Crystal  Symmetry  System  Functional  Remark  Result
ordered Sc₀.₈In₀.₂N  R3̄m  neutral Sc vacancy (V_Sc) (site 2 of 2), 30-site supercell  r²SCAN  doubtful: the moment doesn't fit the electron count, so bands are partly filled on this k-mesh  total spin moment ms of the cell 1.935 μ_B; maximum atom-resolved spin moment 0.359 μ_B
6R-TaS2  R3m  Sn substituting for Ta (site 2 of 2), 1 in 8  rVV10  -  energy of substitution 3.9 eV
Cr₄TaTi  F4̄3m  substitutional Sc impurity at the Ti site (Sc_Ti), 1-in-4 replacement  PBEsol+DMFT  -  maximum dynamically screened moment of a d shell in the paramagnetic state 0.156 μ_B; highest instantaneous on-site magnetic moment of the d electrons 1.984 μ_B
Cd₂BaCs₂Se₄  C2/m  -  SevenNet-0+D3(BJ) (machine-learned potential)  without LO-TO splitting  maximum zone-center phonon frequency (no LO-TO splitting) 177 1/cm
InSbSe  -  substitutional Te impurity at the Sb site (Te_Sb) (site 2 of 2) in a sheet, 1-in-12 replacement  SG4  doubtful: it includes the strain energy of another functional's geometry  energy of substitution 0.5 eV
Co₂TeO₃Cl₂  -  substitutional Se impurity at the O site (Se_O) (site 2 of 2) in a sheet, 1-in-12 replacement  HSE06  -  computed largest energy gap near the Fermi level 2.649 eV; computed gap between the highest occupied and lowest unoccupied levels 2.649 eV; total spin moment ms of the cell 24 μ_B; maximum atom-resolved spin moment 2.692 μ_B
Ga₃Ni₂Ru  P4/mmm  -  r²SCAN  -  density of electronic states g(E) within roughly 0.4 eV on either side of the Fermi level 0.400 states/eV per atom
Ti₂ZrTe₆  P3̄1m  substitutional Ta impurity at the Ti site (Ta_Ti), 1-in-6 replacement  HSE06  doubtful: it includes the strain energy of another functional's geometry  energy of substitution 1.3 eV
AuCo₄Nb  F4̄3m  neutral Nb antisite on the Au site (Nb_Au), 24-site supercell  HSE06  doubtful: the run may have ended in a false, metastable or unconverged electronic or spin state  density of electronic states g(E) within roughly 0.4 eV on either side of the Fermi level 0.360 states/eV per atom; spin polarization near the Fermi level -21.33 %; total spin moment ms of the cell 30.14 μ_B; maximum atom-resolved spin moment 2.128 μ_B
Ti₃Se₄  C2/m  (010)-oriented surface, 5.2 Å thick  r²SCAN  -  WF 4.7 eV
VCaO₃  -  (100)-cut slab, roughly 8 Å in thickness, outermost O sites occupied by Se  PBEsol  doubtful  density of electronic states g(E) within roughly 0.2 eV on either side of the Fermi level 0.305 states/eV per atom; spin polarization near the Fermi level -33.60 %
GaCsSe₂  C2/c  -  PBEsol  -  lowest zone-center optical phonon frequency (negative if imaginary) 25.05 1/cm